Formula  Symmetry  Case  Theory  Result
PbCuF4  C2/m, #12  -  DFT (r2SCAN)  total magnetic moment per atom 0.17 μB/atom
CrRh2  P63/mmc, #194  (0001)-oriented surface, film thickness 6.4 Å  r2SCAN+rVV10  calculated band gap 0.00 eV